At the rev-vdW-DF2 level, the band of the Si-H stretch of SiH bonded to three N (9 modes per cell) on β-Si3N4(0001) with 6.0 Si-H and 6.0 NH per nm² (1.5 nm² cell) shows an average bond length for the stretching mode of 1.490 Å.
According to rev-vdW-DF2, the band of the Si-O stretch of O bonded to Hf and Si (one mode per cell) at the reacting site after the step O-H* + Hf(NEtMe)4 → O-Hf(NEtMe)3* + HNEtMe on amorphous SiO₂ slab bearing 4.1 OH per square nanometer of surface (1.5 nm² cell) (remark: one small patch, and a learned potential made the glass; the product may have lower forms) has an average bond length for the stretching mode of 1.607 Å.